First-principles data

PBEsol on HSE06 geometries gives iridium on the gallium site (Ir_{Ga}) in zinc-blende GaAs (charge 0, spin 1, about Cs symmetry, nucleus: As with 4 Ga at 2.45 to 2.46 Å, 6.19 Å from the atom with the most spin, mean of 4 alike) (remark: the ground state is unsure) a quadrupole coupling eQVzz/h of ⁷⁵As of 8.17 MHz and a net spin on the atom (in its Voronoi cell) of 0.023 electrons.